Calculated properties

| formula | case | theory | remark | isotropic hyperfine interaction with the ²⁹Si nucleus [MHz] | silicon-29 dipolar hyperfine coupling constant (A∥ − A$_{iso}$)/2 [MHz] |
|---|---|---|---|---|---|
| Si | (Au$_{Si}$ + S$_{Si}$) complex, charge 0, spin 1/2, about Cs symmetry, nucleus: Si with 3 Si at 2.32 to 2.34 Å and 1 Au at 2.35 Å, 2.35 Å from the atom with the most spin | PBEsol on HSE06 geometries | the isotropic part lacks core polarization | 8.93 | -0.38 |